{"compound": "cubic caesium potassium antimonide", "method": "DFT-PBE", "density [g/cm³]": 3.30, "cohesive energy [eV/atom]": 1.69}
{"compound": "MnCsCl4", "space_group": "R-3, #148", "method": "r2SCAN+U+rVV10", "density [g/cm³]": 3.17, "energy above competing phases [meV/atom]": 36}
{"compound": "Zn5Li13Si2", "space_group": "R3m, #160", "method": "DFT-PBE", "density [g/cm³]": 2.61, "energy above competing phases [meV/atom]": 30, "cohesive energy [eV/atom]": 1.97, "states at Fermi level [per eV per atom]": 0.36}
{"compound": "Ti2V3Si", "space_group": "P63/mmc", "system": "no spin", "method": "DFT-r2SCAN", "density [g/cm³]": 5.30, "cohesive energy [eV/atom]": 4.96, "states at Fermi level [per eV per atom]": 1.095}
{"compound": "CoFe2Y", "space_group": "R-3m, #166", "method": "DFT-r2SCAN", "density [g/cm³]": 6.96, "energy above competing phases [meV/atom]": 56, "cohesive energy [eV/atom]": 4.61, "states at Fermi level [per eV per atom]": 0.46}
{"compound": "Mo6CaS8", "space_group": "P-1, #2", "system": "no spin", "method": "DFT-r2SCAN", "density [g/cm³]": 4.74, "cohesive energy [eV/atom]": 4.95, "states at Fermi level [per eV per atom]": 0.15}
{"compound": "CuCoO4H2", "space_group": "Pmc21, #26", "method": "r2SCAN+rVV10", "density [g/cm³]": 5.21, "energy above competing phases [meV/atom]": 8, "cohesive energy [eV/atom]": 4.20, "states at Fermi level [per eV per atom]": 0.02}
{"compound": "tetragonal Mn2Sb", "space_group": "P4/nmm", "lab value": "density 7 g/cm³", "method": "DFT-PBE", "density [g/cm³]": 7.76, "energy above competing phases [meV/atom]": 66, "cohesive energy [eV/atom]": 3.44, "states at Fermi level [per eV per atom]": 0.73}